{"formula": "OH-terminated amorphous SiO₂ (4.1 OH nm⁻²)", "case": "MoF6 adsorbed on a full inhibitor layer of bis(dimethylamino)dimethylsilane (bound by SiMe2(NMe2)2 + H* → SiC4H12N* + C2H7N; 2.1 per nm²), less one molecule per cell,, 1.45 nm² cell", "xc": "r2SCAN+rVV10", "remark": "its electronic state is in doubt; one patch of a glass that a learned potential made; the reference layer relaxed to a lower form; the slab has a lower form", "shortest adsorbate–surface Mo–O distance (Mo of the adsorbate, O of the surface) [angstrom]": 3.47, "Mo height of the precursor above the pristine layer's top heavy atom [angstrom]": -0.6, "sum of the Bader net atomic charges over the adsorbed molecule [e]": -0.22}
{"formula": "isolated neutral Ag–In diatomic system", "case": "lowest electronic state found, relative to the separate atoms", "xc": "scalar-relativistic PBE0", "remark": "not checked against measurements", "potential energy of interaction with the atoms 1.4 Å apart [eV]": 47.01, "potential energy of interaction with the atoms 1.5 Å apart [eV]": 30.12, "potential energy of interaction with the atoms 1.6 Å apart [eV]": 19.08, "potential energy of interaction with the atoms 1.8 Å apart [eV]": 6.942, "potential energy of interaction with the atoms 2 Å apart [eV]": 1.713, "potential energy of interaction with the atoms 2.2 Å apart [eV]": -0.527}
{"formula": "Ga_Se point defect in suspended monolayer 2H-WSe₂", "xc": "rev-vdW-DF2", "remark": "such values missed their lab check", "(-1/-2) level relative to the valence band maximum [eV]": 2.29, "(-1/-2) level's depth below the conduction band minimum [eV]": -0.69, "vacuum-referenced (-1/-2) charge transition level [eV]": -3.03}
{"formula": "bond scission step SiClN(C(CH₃)(NCH₃))(CH₃)* → SiN(C(CH₃)(NCH₃))(CH₃)* + Cl* on the Si termination of CoSi₂(111)", "xc": "harmonic transition-state theory on optB88-vdW//rev-vdW-DF2", "remark": "the same calculation in rev-vdW-DF2 missed its lab check on barriers", "log10 k_fwd (s⁻¹) at 200 °C": -1.1, "log10 k_fwd (s⁻¹) at 300 °C": 1.4, "log10 k_fwd (s⁻¹) at 400 °C": 3.1, "log10 of the backward rate constant in site⁻¹ s⁻¹ at 300 °C and unit coverages": 2.8}
{"formula": "amorphous In-Ga-Zn oxide (In:Ga:Zn = 1:3:2)", "case": "Ga atom (bonded to 3 O and 1 H; to 4 O without the defect; 1.74 Å from the defect) at an O vacancy holding two H (charge +2; as one H on metal and a hydroxyl; the missing O was bonded to 2 Ga and 1 Zn; nearest metals Ga at 1.9 Å, Ga at 2.0 Å, Zn at 2.9 Å, Ga at 3.3 Å and Ga at 3.3 Å)", "xc": "r2SCAN", "remark": "not checked against measurements; a learned potential made the glass; without the cell's charged background, about 0.2 eV higher per unit of positive charge; with the core hole its sign may differ", "Ga 1s binding energy shift in the initial-state approximation, relative to the Ga mean in the pristine film [eV]": 0.82, "defect-induced initial-state shift in the Ga 1s binding energy of the same atom [eV]": 1.01}
{"formula": "Mo(110), with half a layer of O in threefold hollows (2×1)", "case": "O atom (bonded to C, and to 2 Mo of the surface; O-C 1.19 Å, O-surface Mo 2.40 to 2.56 Å) of intact adsorbed Mo(CO)6, coverage 0.89 per nm²", "xc": "r2SCAN+rVV10", "remark": "at best metastable, as a reacted form is lower", "height above the topmost non-hydrogen atom of the adsorbate-free surface [angstrom]": 1.0}
{"formula": "gas-phase dissociative ionization e⁻ + SiMe2(NHMe) → SiMe2⁺ + NHMe + 2 e⁻", "xc": "PBE0-D3(BJ)//ωB97X-D3(BJ)", "remark": "not checked against measurements", "E_th (thermochemical, 0 K) [eV]": 10.80}
{"formula": "4H-SiC (P63mc) with N on 6.25% of the Si sites (3.0×10²¹ cm⁻³)", "case": "periodic array of neutral dopants, site beside 4 C (quasi-cubic), at the undoped r2SCAN lattice, site symmetry m, no spin-orbit coupling", "xc": "LAK on r2SCAN geometries", "remark": "not checked against measurements; another form is close in energy, and other methods may prefer it; the valence band edge is ill-defined", "calculated mean energy of the minority-spin N p level in the gap (above the valence band edge) [eV]": 1.89, "calculated bottom of the minority-spin N p level in the gap (above the valence band edge) [eV]": 1.40, "calculated top of the minority-spin N p level in the gap (above the valence band edge) [eV]": 2.31, "filling of the minority-spin N p level in the gap [%]": 0.0, "share on N of the minority-spin N p level in the gap [%]": 40}